ScTaO₄ (scandium orthotantalate) in P4̄m2, pressure: 6 GPa by GGA-PBEsol => change in volume -2.847 %
RbAg₄In₆ in P6̄m2, pressure: 4 GPa by r²SCAN => change in volume -6.422 %
InGa₃Se₃S in P3m1, pressure: 2 GPa by PBE+D3(BJ) => change in volume -5.442 %
In2ZrN2S2 in P-6m2, at 4 GPa by GGA-PBE => change in volume -3.383 %
cinnabar HgTe in P3121, at 4 GPa by GGA-PBEsol => change in volume -9.997 %
LiVNBr in P6̄m2, pressure: 6 GPa by PBE+D3(BJ) => change in volume -6.963 %
MgSn₃O₄ in P4mm, pressure: 4 GPa by PBE+D3(BJ) => change in volume -10.13 %
HgZnSe₂ in P3m1, pressure: 3 GPa by r²SCAN => change in volume -4.753 %
Ti3SnS8 in P-4m2, at 10 GPa by GGA-PBE => change in volume -10.10 %
Mg₂SnZnO₄ in I4mm, pressure: 4 GPa by GGA-PBEsol => change in volume -3.864 %
beta′-NbRu, pressure: 15 GPa by GGA-PBEsol => change in volume -5.133 %
AgCuCl₂ in R3m, pressure: 1.5 GPa by GGA-PBE => change in volume -3.829 %
low cristobalite (silicon(IV) oxide), pressure: 7.5 GPa by GGA-PBEsol => change in volume -23.57 %
Sc₂Pt₈GaSb in R3m, pressure: 6 GPa by GGA-PBEsol => change in volume -3.389 %
ScHf₅ in P6̄2m, pressure: 3 GPa by GGA-PBE => change in volume -2.865 %
Ge3Sn2C3 in P3m1, at 2 GPa by rev-vdW-DF2 => change in volume -2.848 %